Simulation summary

When ferroelectric lithium metatantalate in #161 (+1.6% biaxial strain in the (10-10) plane, other dimensions held) is calculated with r²SCAN, the lowest optical phonon at the zone centre (negative if imaginary) is 141.0 cm⁻¹, the mean electronic relative permittivity is 4.568 and the long-wavelength refractive index (mean over directions) is 2.137. Measurements on unstrained LiTaO3 (R3c) find an electronic permittivity of 4.5 (single crystal, in the basal plane, 300 K, infrared reflectivity fit) and a refractive index of 2.175 (single crystal, at 589 nm).

We ran SG4 on Sc2RhPd in #225 and found that its volume is 16.9 Å³/atom.

We ran PBEsol on Ni2ZnGe in P4/mmm and found that its bulk modulus is 176 GPa.

We ran r2SCAN+rVV10 on MnSnNi10 in #12 and found that its density of states within about 0.4 eV of the Fermi level is 0.850 states/eV per atom, its spin polarisation near the Fermi level is -52.07 % and its largest spin moment on one atom is 3.695 μB.